Calculations on IrIn2BiO8 (Cmmm, no. 65) (biaxial ε∥ = -0.8%, (001) plane) with SevenNet-l3i5 (machine-learned potential) yield a volume of 13 Å3/atom.
With PET-OMAD-S+D3(BJ) (machine-learned potential), we obtain for Lu2GeBr2 (P-3m1, no. 164) a volume of 25 Å3/atom.
Calculations on Nb3WSi2C6 (P3m1) with PBEsol yield a volume of 12 Å3/atom.
With SevenNet-l3i5 (machine-learned potential), we obtain for K4NiPtSe4 (Cm, no. 8) a volume of 28 Å3/atom.